Q: What does r2SCAN meta-GGA give for a (151)-oriented surface of YCoSi2 in #63 (nonmagnetic calculation)?
A: The surface energy per unit area is 1.70 J/m².

Q: What does r2SCAN meta-GGA give for a (310)-oriented surface of barium monoferrite (BaFe2S4) in #87 (remark: may be polar)?
A: The surface energy per unit area is 0.44 J/m².